When 1T-SnSe2 in P-3m1, No. 164 is calculated with a calculation of effective masses (r2SCAN on HSE06+D3's structure, without spin-orbit coupling), the average effective mass of holes is 0.63 m_e, the electron density-of-states effective mass is 1.06 m_e, the smallest principal value of the conduction-band effective mass tensor is 0.29 m_e, the m*e along the heaviest axis is 0.30 m_e, the CB to CB+1 separation ΔE at the CBM k-point is 3.80 eV and the DOS effective mass md* for holes is 2.80 m_e. As measured, it has an electron mass of 0.4 m_e (trigonal). When chalcopyrite CdGeP2 in I-42d, No. 122 is calculated with r2SCAN, averaged at 300 K, the average effective mass of holes is 0.34 m_e. We ran r2SCAN+rVV10, averaged at 300 K on SnP2S6 in R3 and found that its average effective mass of holes is 1.169 m_e. We ran r2SCAN+rVV10, averaged at 300 K on monoclinic MgAsSe2I in C2/m, No. 12 and found that its average effective mass of holes is 0.75 m_e.